With scalar-relativistic r2SCAN, we obtain for an isolated neutral N–Fe atom pair (lowest unrestricted SCF solution located) a ⟨S^2⟩ at 0.4 Å separation of 3.75, a ⟨S^2⟩ at 0.45 Å separation of 3.75, a ⟨S^2⟩ at 0.5 Å separation of 3.75, a ⟨S^2⟩ at 0.6 Å separation of 0.75, a ⟨S^2⟩ at 0.7 Å separation of 0.75 and a ⟨S^2⟩ at 0.8 Å separation of 0.75.